crystal; system; method; remark; A_iso(¹H) [MHz]; smallest-magnitude eigenvalue of the ¹H hyperfine matrix [MHz]; intermediate-magnitude principal value of the ¹H hyperfine tensor [MHz]; largest-magnitude principal value of the ¹H hyperfine tensor [MHz]
amorphous InGaZnO4 quenched at 3 K/ps; "H atom (neighbours Zn at 1.77 Å (which has 4 O), Ga at 2.09 Å (4 O); nearest O at 2.22 and 2.26 Å) with the most spin in its sphere at interstitial H (charge 0; as H on metal; nearest metals Zn at 1.8 Å, Ga at 2.1 Å, Ga at 2.4 Å, Ga at 2.6 Å and Ga at 3.3 Å)"; LAK on r2SCAN geometries; "a learned potential made the glass; the structure isn't a minimum in HSE06; this form is never the stable one in HSE06"; 962; 960; 962; 965